HfSb2 in I4/mcm by PET-OMat-S (machine-learned potential) => lowest q = 0 optical phonon frequency ν_opt (minus sign if imaginary) 41.01 1/cm
Ti2Pd2GaBi in I-42d, neutral Ti-on-Bi antisite defect (Ti_Bi), 24-atom cell by r2SCAN => calculated max. energy gap near E_F 0.287 eV, calculated energy gap between occupied and unoccupied states 0.000 eV
KNaCd2Sb2 in P-3m1, (11-20) surface, 9.6 Å film by r2SCAN => calculated minimum direct band gap 0.966 eV
Sc4Mn4PbSi3 in I4mm by PBEsol => E_mix (ref. ScMnPb and ScMnSi, both P4/nmm) 47.83 meV/atom, Poisson's ratio (Hill) 0.285, longitudinal sound speed in the polycrystalline material 5.751 km s⁻¹, aggregate shear-wave velocity V_S 3.154 km s⁻¹, θ_D from elastic constants 410.8 K
Ca2PtSi in R3m, Ir substituting for Pt, 1 in 7 by PET-OMat-S (machine-learned potential) => ΔE_sub 0.57 eV
Fr2LiInCl6 in Fm-3m, Zn at the In position (Zn_In), 1 in 4 by r2SCAN => lattice parameter along the a axis 10.41 Å, average nearest-neighbor distance at the 6-coordinate dopant site 2.494 Å, relative change in volume per atom -0.952 %
Y3Sc2In3N8 in Cm, Mg at the Sc position (Mg_Sc) (site 2 of 2), 1 in 4 by vdW-DF3-opt2 => calculated max. energy gap near E_F 1.302 eV, calculated energy gap between occupied and unoccupied states 0.000 eV
BaGa in I4/mmm, Sn at the Ga position (Sn_Ga), 3.12% Sn by r2SCAN (remark: doubtful: the cells may differ in a second way, such as a distortion that only some of them made, so their differences needn't come from the stated change) => DOS within ~0.4 eV of E_F 0.600 states/eV per atom
Pd3SbO8 in R-3m, neutral O vacancy (V_O) (next to 2 Pd and 1 Sb), 24-atom cell, from the pure elements by r2SCAN => formation energy 1.79 eV
Li2PbGeCl6 in R3, Zn at the Li position (Zn_Li) (site 1 of 2), 1 in 6 by r2SCAN => lattice parameter along the a axis 6.848 Å, lattice constant c 18.10 Å, average nearest-neighbor distance at the 6-coordinate dopant site 2.524 Å, relative change in volume per atom -1.362 %
AgHg2GaSe4 in I-42m, Tl at the Hg position (Tl_Hg), 1 in 8 by r2SCAN => lattice parameter along the a axis 6.114 Å, lattice constant c 11.81 Å, average nearest-neighbor distance at the 4-coordinate dopant site 2.824 Å, relative change in volume per atom 1.372 %
V5B2Ge in Fmmm by r2SCAN => lattice parameter along the a axis 8.183 Å, length of lattice vector b 8.185 Å, lattice constant c 10.82 Å
In2AlP3 in P21, neutral In vacancy (V_In) (site 1 of 2), 24-atom cell by PBEsol => mean outward NN displacement Δr around the defect -0.179 Å, largest displacement of a host atom 0.302 Å
Co6Pd in R-3m, Ir substituting for Co (site 1 of 3), 16.7% Ir by optB86b-vdW => DOS within ~0.4 eV of E_F 1.251 states/eV per atom, spin polarization ratio near the Fermi energy -44.55 %, cell spin magnetic moment 8.772 μ_B, highest spin moment of any atom 1.737 μ_B
MnFe2Pt2Ni in P4/mmm, (110) surface, 3.8 Å film by vdW-DF2 (remark: not the ground state) => total magnetic moment per atom 1.93 Bohr magnetons per atom
AgCuTl2Cl6(100) in I4/mmm, 10.3 Å film by SevenNet-0 (machine-learned potential) => surface energy per unit area 0.10 J m-2
Mn3InGaAl in Pm by PBEsol+DMFT => highest long-lived on-site d-electron moment in the paramagnetic (PM) phase 3.166 μ_B, largest instantaneous d-electron local moment 3.391 μ_B
Co4GaGe3 in R3 by PBEsol => lattice parameter along the a axis 6.433 Å, lattice constant c 7.987 Å
YRhAu2 in P4/mmm, neutral Y vacancy (V_Y), 32-atom cell, from the pure elements by HSE06 (remark: doubtful: it includes the strain energy of another functional's geometry) => formation energy 4.22 eV
W3MoC4 in P-6m2, neutral Mo vacancy (V_Mo), 32-atom cell, from the pure elements by r2SCAN => formation energy 6.10 eV
LiBa3Nb2O9 in P-3m1, neutral O vacancy (next to 1 Li and 1 Nb), 30-atom cell, from the pure elements by r2SCAN => formation energy -0.61 eV
TaPd6Te in P4/mmm, neutral Pd-on-Te antisite defect (Pd_Te), 32-atom cell by r2SCAN => mean outward NN displacement Δr around the defect -0.041 Å, largest displacement of a host atom 0.060 Å
CuZnTe2(11-20) in P3m1, 4.1 Å film by r2SCAN => DOS within ~0.2 eV of E_F 0.474 states/eV per atom
ZrTa2(10-10) in P63/mmc, 9.6 Å film by HSE06 => electron work function 3.82 eV